Calculated properties

α-cristobalite SiO2(101) with 4.9 single silanols per nm², etch step (*NH)SiF3 + H2O(g) → *NH2 + SiF3(OH)(g) (H2O breaking the last Si-N back bond), 1.63 nm² cell by rev-vdW-DF2//r²SCAN+rVV10 (remark: not checked against measurements; the reference surface relaxed to a lower form) => initial-state adsorption energy E$_{ad}$ (negative for binding) -0.62 eV, overall reaction energy (isolated reactants to isolated products) 0.01 eV, reaction energy from separated reactants to separated products at the most favorable site found -0.22 eV, ΔE$_{rxn}$ from isolated reactants to adsorbed products (before desorption) -0.97 eV
clean Ge(001) 2×1, reaction H2S(g) → SH* + H* (dissociative adsorption) at the two atoms of one dimer (bare Ge and bare Ge), surface supercell of 2.56 nm² by r²SCAN+rVV10 (remark: not checked against measurements) => pre-reaction adsorption energy, negative when bound -0.79 eV, reaction energy from separated reactants to product -1.73 eV